- the second transition state in the aqueous cleavage of the B-O bond of BF2-OSi(OH)3 (a cluster model of borosilicate glass) by HF with HCl, 3 further explicit waters, etchant at 1 mol/L, its parts already together, associative path; at this point: H transfer: ωB97M-V/SMD//B3LYP-D4 B-O Wiberg bond order (bond to the leaving group) 0.62, intrinsic atomic orbital charge on the central B 1.09 e, intrinsic atomic orbital charge on the leaving O -0.81 e
- intermediate in the aqueous cleavage of the B-O bond of BF2-OSi(OH)3 (a cluster model of borosilicate glass) by H2PO4⁻, 3 further explicit waters, etchant at 1 mol/L, associative path; at this point: adduct: ωB97M-V/SMD//B3LYP-D4 B-O Wiberg bond order (bond to the leaving group) 0.81, intrinsic atomic orbital charge on the central B 1.00 e, intrinsic atomic orbital charge on the leaving O -0.92 e
- first transition state in the aqueous cleavage of the B-O bond of B(OH)2-OSi(OH)3 (a cluster model of borosilicate glass) by acid hydrolysis with H3O⁺, 6 further explicit waters, etchant at 1 mol/L, associative path; at this point: B-O forms: ωB97M-V/SMD//B3LYP-D4 B-O Wiberg bond order (bond to the leaving group) 0.91, intrinsic atomic orbital charge on the central B 0.92 e, intrinsic atomic orbital charge on the leaving O -0.87 e, B-O Wiberg bond order (forming bond) 0.26